{"compound": "HfSiO4", "space_group": "I41/amd, #141", "system": "vacancy–silicon defect pair (V_Hf–Si_Hf), energetically preferred configuration in each charge state", "method": "DD-r2SCAN", "remark": "not checked against measurements", "Ω_rel for q = -2 with EF at the valence-band maximum [Å³]": 7.5, "defect relaxation volume in charge state -2 at EF = E_CBM [Å³]": -0.3, "strain derivative of the defect formation energy, dE_f/dε, for biaxial tension in the (001) plane, q = -2, EF at the VBM [meV/%]": -14, "dE_f/dε for uniaxial stress ∥ [100] (ε > 0 in tension, q = -2, EF = E_VBM, min. over orientations) [meV/%]": -55, "formation energy change per unit tensile strain under [100] uniaxial stress, highest value over orientations, q = -2, EF at the valence band maximum [meV/%]": 42}
{"compound": "low quartz (SiO2)", "system": "hafnium–carbon defect pair (Hf_Si–C_Si), energetically preferred configuration in each charge state", "method": "HSE06", "remark": "not checked against measurements", "Ω_rel for q = +1 with EF at the valence-band maximum [Å³]": 15.6, "defect relaxation volume in charge state +1 at EF = E_CBM [Å³]": 32.5}
{"compound": "bixbyite In2O3", "space_group": "Ia-3", "system": "Mo on In's site next to interstitial O, in its lowest form at each charge", "method": "r²SCAN", "remark": "not checked against measurements", "Ω_rel for q = +3 with EF at the valence-band maximum [Å³]": 7.2, "defect relaxation volume in charge state +3 at EF = E_CBM [Å³]": 23.4, "min. slope of formation energy vs. (001) biaxial tensile strain across orientational variants of the defect, q = +3, EF = VBM [meV/%]": -101, "largest (most positive) strain derivative of the formation energy among defect orientations, (001) biaxial tension, charge state +3, Fermi level at the valence band maximum [meV/%]": -39, "dE_f/dε for uniaxial stress ∥ [110] (ε > 0 in tension, q = +3, EF = E_VBM, min. over orientations) [meV/%]": -62, "formation energy change per unit tensile strain under [110] uniaxial stress, highest value over orientations, q = +3, EF at the valence band maximum [meV/%]": -5}
{"compound": "wurtzite AlN", "space_group": "P63mc", "system": "C on N's site next to Mg on Al's site, in its lowest form at each charge", "method": "DD-r2SCAN", "remark": "the spin is unsure; not checked against measurements", "Ω_rel at q = 0 [Å³]": 8.7, "slope of the defect formation energy versus biaxial strain in the (001) plane (tensile positive) for charge state 0 [meV/%]": -246, "strain sensitivity of the defect formation energy under [100] uniaxial tensile stress, signed minimum over orientations (q = 0) [meV/%]": -111, "strain sensitivity of the defect formation energy under [100] uniaxial tensile stress, signed maximum over orientations (q = 0) [meV/%]": -42}
{"compound": "Ta4N3", "space_group": "I4/mmm, #139", "system": "C_i migration, on the way C takes a site of N and pushes that atom out, at the highest saddle for diffusion in three dimensions, C next to 4 Ta, host N displaced off the lattice sites", "method": "r²SCAN", "remark": "rough, from a coarse k-mesh", "V_rel [Å³]": 9.3}
{"compound": "fluorite CaF2", "system": "fluorine–sodium defect pair (F_i–Na_Ca), energetically preferred configuration in each charge state", "method": "HSE06", "remark": "not checked against measurements", "Ω_rel for q = +1 with EF at the valence-band maximum [Å³]": 15.9, "defect relaxation volume in charge state +1 at EF = E_CBM [Å³]": 28.1}
{"compound": "NiAl3", "space_group": "Pnma, #62", "system": "added Al atom, on a Ni site, having kicked out the Ni atom", "method": "r²SCAN", "defect relaxation volume (192-site supercell) [Å³]": 20.2, "d_min(defect–Ni) [Å]": 2.42}
{"compound": "4H-SiC", "space_group": "P63mc, #186", "system": "fluorine–aluminum defect pair (F_i–Al_Si), energetically preferred configuration in each charge state", "method": "DD-r2SCAN", "remark": "the pair may not be bound; not checked against measurements", "Ω_rel for q = -2 with EF at the valence-band maximum [Å³]": 12.6, "defect relaxation volume in charge state -2 at EF = E_CBM [Å³]": 11.7, "strain derivative of the defect formation energy, dE_f/dε, for biaxial tension in the (001) plane, q = -2, EF at the VBM [meV/%]": -258, "dE_f/dε for uniaxial stress ∥ [100] (ε > 0 in tension, q = -2, EF = E_VBM, min. over orientations) [meV/%]": -108, "formation energy change per unit tensile strain under [100] uniaxial stress, highest value over orientations, q = -2, EF at the valence band maximum [meV/%]": -100}
{"compound": "cubic Y2O3", "space_group": "Ia-3, #206", "system": "silicon–calcium defect pair (Si_Y–Ca_Y), energetically preferred configuration in each charge state", "method": "HSE06", "remark": "not checked against measurements", "Ω_rel at q = 0 [Å³]": -9.6, "lower bound over defect orientations of the formation energy change per unit tensile biaxial strain in the (001) plane, defect charge 0 [meV/%]": 35, "biaxial strain coefficient of the defect formation energy ((001) plane, tensile positive), highest value over all orientations, charge state 0 [meV/%]": 126, "strain sensitivity of the defect formation energy under [110] uniaxial tensile stress, signed minimum over orientations (q = 0) [meV/%]": -1, "strain sensitivity of the defect formation energy under [110] uniaxial tensile stress, signed maximum over orientations (q = 0) [meV/%]": 54}
{"compound": "ordered Hf0.5Zr0.5O2", "space_group": "Pc, #7", "system": "scandium–carbon defect pair (Sc_Hf–C_O), ordered alloy, lowest-energy configuration for each charge state", "method": "r²SCAN", "remark": "the pair may not be bound; not checked against measurements", "Ω_rel for q = -3 with EF at the valence-band maximum [Å³]": 11.1, "defect relaxation volume in charge state -3 at EF = E_CBM [Å³]": 4.8, "strain derivative of the defect formation energy, dE_f/dε, for biaxial tension in the (001) plane, q = -3, EF at the VBM [meV/%]": -144, "slope of defect formation energy vs. tensile strain, uniaxial stress along [100], charge -3, Fermi level at the valence band edge [meV/%]": 29}
{"compound": "cubic BN", "system": "carbon–carbon defect pair (C_B–C_B), energetically preferred configuration in each charge state", "method": "r²SCAN", "remark": "not checked against measurements", "Ω_rel for q = +1 with EF at the valence-band maximum [Å³]": 0.0, "defect relaxation volume in charge state +1 at EF = E_CBM [Å³]": 0.6, "min. slope of formation energy vs. (001) biaxial tensile strain across orientational variants of the defect, q = +1, EF = VBM [meV/%]": -27, "largest (most positive) strain derivative of the formation energy among defect orientations, (001) biaxial tension, charge state +1, Fermi level at the valence band maximum [meV/%]": 11, "dE_f/dε for uniaxial stress ∥ [110] (ε > 0 in tension, q = +1, EF = E_VBM, min. over orientations) [meV/%]": -94, "formation energy change per unit tensile strain under [110] uniaxial stress, highest value over orientations, q = +1, EF at the valence band maximum [meV/%]": 75}
{"compound": "GaN", "system": "manganese–boron defect pair (Mn_Ga–B_Ga), energetically preferred configuration in each charge state", "method": "DD-r2SCAN", "remark": "not checked against measurements", "Ω_rel for q = +1 with EF at the valence-band maximum [Å³]": -13.2, "defect relaxation volume in charge state +1 at EF = E_CBM [Å³]": -7.1, "strain derivative of the defect formation energy, dE_f/dε, for biaxial tension in the (001) plane, q = +1, EF at the VBM [meV/%]": 189, "dE_f/dε for uniaxial stress ∥ [100] (ε > 0 in tension, q = +1, EF = E_VBM, min. over orientations) [meV/%]": 17, "formation energy change per unit tensile strain under [100] uniaxial stress, highest value over orientations, q = +1, EF at the valence band maximum [meV/%]": 97}
{"compound": "Ge", "system": "selenium on a lattice site (Se_Ge), energetically preferred configuration in each charge state", "method": "HSE06", "Ω_rel for q = +2 with EF at the valence-band maximum [Å³]": 9.6, "defect relaxation volume in charge state +2 at EF = E_CBM [Å³]": 25.8, "strain derivative of the defect formation energy, dE_f/dε, for biaxial tension in the (001) plane, q = +2, EF at the VBM [meV/%]": -57, "slope of defect formation energy vs. tensile strain, uniaxial stress along [110], charge +2, Fermi level at the valence band edge [meV/%]": -28}
{"compound": "anatase (TiO2)", "system": "yttrium–aluminum defect pair (Y_Ti–Al_Ti), energetically preferred configuration in each charge state", "method": "r²SCAN", "remark": "not checked against measurements", "Ω_rel at q = 0 [Å³]": 14.9, "slope of the defect formation energy versus biaxial strain in the (001) plane (tensile positive) for charge state 0 [meV/%]": -6, "strain sensitivity of the defect formation energy under [100] uniaxial tensile stress, signed minimum over orientations (q = 0) [meV/%]": -43, "strain sensitivity of the defect formation energy under [100] uniaxial tensile stress, signed maximum over orientations (q = 0) [meV/%]": 39}
{"compound": "TiAlN2", "space_group": "I41/amd", "system": "S migration by the interstitial mechanism, at rest S takes a site of N and pushes that atom out, at the highest saddle for diffusion within the (001) plane, S next to 1 N and 1 Al, host N displaced off the lattice sites", "method": "r²SCAN", "remark": "rough, from a coarse k-mesh", "V_rel [Å³]": 23.5}
{"compound": "monoclinic HfO2", "system": "tantalum–lutetium defect pair (Ta_Hf–Lu_Hf), energetically preferred configuration in each charge state", "method": "r²SCAN", "remark": "not checked against measurements", "Ω_rel for q = -1 with EF at the valence-band maximum [Å³]": 4.0, "defect relaxation volume in charge state -1 at EF = E_CBM [Å³]": 3.2}
{"compound": "Si2N2O", "space_group": "Cmc21, #36", "system": "vacancy–carbon defect pair (V_O–C_N), energetically preferred configuration in each charge state", "method": "r²SCAN", "remark": "not checked against measurements", "Ω_rel for q = -1 with EF at the valence-band maximum [Å³]": -0.4, "defect relaxation volume in charge state -1 at EF = E_CBM [Å³]": -11.1, "strain derivative of the defect formation energy, dE_f/dε, for biaxial tension in the (001) plane, q = -1, EF at the VBM [meV/%]": 104, "slope of defect formation energy vs. tensile strain, uniaxial stress along [100], charge -1, Fermi level at the valence band edge [meV/%]": 123}
{"compound": "GaAs", "system": "ruthenium dopant on a gallium site (Ru_Ga), energetically preferred configuration in each charge state", "method": "r²SCAN", "remark": "the spin is unsure", "Ω_rel for q = -1 with EF at the valence-band maximum [Å³]": -1.3, "defect relaxation volume in charge state -1 at EF = E_CBM [Å³]": -19.0, "strain derivative of the defect formation energy, dE_f/dε, for biaxial tension in the (001) plane, q = -1, EF at the VBM [meV/%]": 7, "dE_f/dε for uniaxial stress ∥ [110] (ε > 0 in tension, q = -1, EF = E_VBM, min. over orientations) [meV/%]": -18, "formation energy change per unit tensile strain under [110] uniaxial stress, highest value over orientations, q = -1, EF at the valence band maximum [meV/%]": 25}
{"compound": "MgO", "space_group": "Fm-3m", "system": "B on Mg's site next to Sc on Mg's site, in its lowest form at each charge", "method": "r²SCAN", "remark": "not checked against measurements", "Ω_rel for q = +2 with EF at the valence-band maximum [Å³]": 8.2, "defect relaxation volume in charge state +2 at EF = E_CBM [Å³]": 27.8, "min. slope of formation energy vs. (001) biaxial tensile strain across orientational variants of the defect, q = +2, EF = VBM [meV/%]": -123, "largest (most positive) strain derivative of the formation energy among defect orientations, (001) biaxial tension, charge state +2, Fermi level at the valence band maximum [meV/%]": -109, "dE_f/dε for uniaxial stress ∥ [110] (ε > 0 in tension, q = +2, EF = E_VBM, min. over orientations) [meV/%]": -81, "formation energy change per unit tensile strain under [110] uniaxial stress, highest value over orientations, q = +2, EF at the valence band maximum [meV/%]": -34}
{"compound": "IrO2", "space_group": "P42/mnm, #136", "system": "P_i migration, rate-limiting transition state for 3D diffusion, P adjacent to 3 O", "method": "r²SCAN", "remark": "rough, from a coarse k-mesh", "V_rel [Å³]": 17.9}
{"compound": "Si", "system": "platinum–bismuth defect pair (Pt_Si–Bi_Si), energetically preferred configuration in each charge state", "method": "DD-r2SCAN", "remark": "the spin is unsure", "Ω_rel at q = 0 [Å³]": 14.2, "lower bound over defect orientations of the formation energy change per unit tensile biaxial strain in the (001) plane, defect charge 0 [meV/%]": -198, "biaxial strain coefficient of the defect formation energy ((001) plane, tensile positive), highest value over all orientations, charge state 0 [meV/%]": -47, "strain sensitivity of the defect formation energy under [110] uniaxial tensile stress, signed minimum over orientations (q = 0) [meV/%]": -155, "strain sensitivity of the defect formation energy under [110] uniaxial tensile stress, signed maximum over orientations (q = 0) [meV/%]": 11}
{"compound": "β-Ga2O3", "space_group": "C2/m, #12", "system": "titanium–beryllium defect pair (Ti_Ga–Be_Ga), energetically preferred configuration in each charge state", "method": "r²SCAN", "remark": "not checked against measurements", "Ω_rel at q = 0 [Å³]": -6.4, "slope of the defect formation energy versus biaxial strain in the (001) plane (tensile positive) for charge state 0 [meV/%]": 114, "slope of defect formation energy vs. axial tensile strain, uniaxial stress in the [100] direction, q = 0 [meV/%]": 16}
{"compound": "Al3Cu2", "space_group": "P-3m1, #164", "system": "vacancy–nitrogen defect pair (V_Al–N_i), Al(1a) vacancy", "method": "r²SCAN", "remark": "only metastable, as the same atoms are lower as a pair", "defect relaxation volume (180-site supercell) [Å³]": 5.8, "d_min(defect–Al) [Å]": 1.81, "N–vacancy-centre distance [Å]": 2.44, "net atomic charge of the N defect atom from Bader analysis [e]": -2.29}
{"compound": "diamond (C)", "system": "hafnium on a lattice site (Hf_C), energetically preferred configuration in each charge state", "method": "HSE06", "Ω_rel at q = 0 [Å³]": 15.7, "slope of the defect formation energy versus biaxial strain in the (001) plane (tensile positive) for charge state 0 [meV/%]": -809, "strain sensitivity of the defect formation energy under [110] uniaxial tensile stress, signed minimum over orientations (q = 0) [meV/%]": -523, "strain sensitivity of the defect formation energy under [110] uniaxial tensile stress, signed maximum over orientations (q = 0) [meV/%]": -278}